r²SCAN gives monoclinic LiNb3O8 (#15) (temp. 300 K) a cutoff frequency for 50% of the phonon heat transport of 61 cm^-1 and a cutoff frequency for 90% of the phonon heat transport of 227 cm^-1.
r2SCAN+U gives hexagonal Ba2CrNbO6 (#194) (temp. 600 K) a cutoff frequency for 50% of the phonon heat transport of 60 cm^-1 and a cutoff frequency for 90% of the phonon heat transport of 247 cm^-1.
r2SCAN+U gives trigonal Ba3MnHf2O9 (#164) (temp. 600 K) a cutoff frequency for 50% of the phonon heat transport of 61 cm^-1 and a cutoff frequency for 90% of the phonon heat transport of 273 cm^-1.
r²SCAN predicts that scheelite-type ErVO4 (temp. 600 K) has a cutoff frequency for 50% of the phonon heat transport of 65 cm^-1 and a cutoff frequency for 90% of the phonon heat transport of 299 cm^-1.
r2SCAN+rVV10 gives Nd3Au3Sb4 (I-43d) (at 600 K) a cutoff frequency for 50% of the phonon heat transport of 30 cm^-1 and a cutoff frequency for 90% of the phonon heat transport of 67 cm^-1.
r2SCAN+U gives orthorhombic FrNiAlF6 (#74) (temp. 600 K) a cutoff frequency for 50% of the phonon heat transport of 117 cm^-1 and a cutoff frequency for 90% of the phonon heat transport of 501 cm^-1.
r²SCAN predicts that orthorhombic Ni5Al3 (#65) (temp. 300 K) has a cutoff frequency for 50% of the phonon heat transport of 101 cm^-1 and a cutoff frequency for 90% of the phonon heat transport of 178 cm^-1.
r²SCAN predicts that hexagonal C40 TiSi2 (temp. 300 K) has a cutoff frequency for 50% of the phonon heat transport of 140 cm^-1 and a cutoff frequency for 90% of the phonon heat transport of 267 cm^-1.
r2SCAN+rVV10 predicts that monoclinic Cu2CdSnTe3S (#8) (temp. 300 K) has a cutoff frequency for 50% of the phonon heat transport of 27 cm^-1 and a cutoff frequency for 90% of the phonon heat transport of 62 cm^-1.
r²SCAN gives 6H-ZnS (#186) (temp. 300 K) a cutoff frequency for 50% of the phonon heat transport of 48 cm^-1 and a cutoff frequency for 90% of the phonon heat transport of 99 cm^-1.
r²SCAN gives monoclinic ordered Sc0.125Al0.875N (#8) (temp. 300 K) a cutoff frequency for 50% of the phonon heat transport of 129 cm^-1 and a cutoff frequency for 90% of the phonon heat transport of 346 cm^-1.
r²SCAN gives orthorhombic Ba3AlO4 (#62) (temp. 300 K) a cutoff frequency for 50% of the phonon heat transport of 38 cm^-1 and a cutoff frequency for 90% of the phonon heat transport of 117 cm^-1.